First-principles data

hydroxylated β-Ga₂O₃(010) with a terminal-OH coverage of 5.8 per nm² and a bridging-OH coverage of 5.8 per nm², reaction O-H* + Sn(OMe)4 → O-Sn(OMe)3* + MeOH (first ligand exchange), slab model with a 1.37 nm² lateral cell | r2SCAN+rVV10 | Bader charge of the reacting H atom at the transition state 0.63 e | Bader charge of the reacting Sn atom at the transition state 2.59 e
hydroxylated monoclinic HfO₂(001) with 7.6 bridging OH/nm², reaction O-H* + Ta(NMe2)5 → O-Ta(NMe2)4* + HNMe2 (first ligand exchange), slab model with a 1.06 nm² lateral cell | r2SCAN+rVV10 (remark: crowded by its periodic images) | Bader charge of the reacting H atom at the transition state 0.57 e | Bader charge of the reacting Ta atom at the transition state 2.73 e | Bader charge of the reacting N atom at the transition state -1.19 e
α-cristobalite SiO₂(101) at a hydroxyl coverage of 4.9 nm⁻² (one OH per silanol Si), reaction B-O-H* + Ti(OMe)4 → B-O-Ti(OMe)3* + MeOH (next cycle's ligand exchange; following O-H* + BCl3 → O-BCl2* + HCl and then O-BCl2* + H2O → O-BCl(OH)* + HCl and then O-BCl(OH)* + H2O → O-B(OH)2* + HCl; the grafted B is bonded to one O of the surface), simulation box cross-sectional area: 1.63 nm2 | r2SCAN+rVV10 (remark: charges from the smooth valence density) | Bader charge of the reacting H atom at the transition state 0.65 e | Bader charge of the reacting Ti atom at the transition state 2.28 e
amorphous Ta₂O₅ with 4.7×10¹⁴ OH/cm², reaction O-H* + O-Ti(OiPr)3* → (O)2Ti(OiPr)2* + iPrOH (later ligand exchange; following O-H* + Ti(OiPr)4 → O-Ti(OiPr)3* + iPrOH; the grafted Ti is bonded to two O and one OH of the surface), slab model with a 1.27 nm² lateral cell | r2SCAN+rVV10 (remark: one patch of a glass that a learned potential made) | Bader charge of the reacting H atom at the transition state 0.64 e | Bader charge of the reacting Ti atom at the transition state 2.34 e
hydroxylated wz-ZnO ((101̄0)) with surface densities of 3.0 terminal OH, 3.0 bridging OH and 3.0 H₂O per nm², reaction O-H* + BCl3 → O-BCl2* + HCl (first ligand exchange), slab model with a 1.34 nm² lateral cell | r2SCAN+rVV10 (remark: other bonds change too; the saddle covers only part of the step) | Bader charge of the reacting H atom at the transition state 0.62 e | Bader charge of the reacting B atom at the transition state 2.16 e | Bader charge of the reacting Cl atom at the transition state -0.69 e